DFT results

Q: What does transition-state theory on optB88-vdW//r²SCAN+rVV10 give for (1-ethyl-1,4-cyclohexadiene)(ethylbenzene)ruthenium adsorbed on a full inhibitor layer of acetic acid (bound by AcOH + OH* → C2H3O2* + H2O; 3.4 per nm²) on a-SiO2 with an OH site density of 4.1 sites/nm² (1.45 nm² cell) (remark: not checked against measurements; one patch of a glass that a learned potential made; the slab has a lower form; with estimated vibrations)?
A: The Arrhenius activation energy E_a,des for desorption of the intact molecule, T = 250 °C is 0.96 eV, the log10 of the first-order rate constant for molecular desorption in s⁻¹ at 150 °C is 7.6, the log10 of the first-order rate constant for molecular desorption in s⁻¹ at 250 °C is 9.8 and the log10 of the first-order rate constant for molecular desorption in s⁻¹ at 350 °C is 11.3.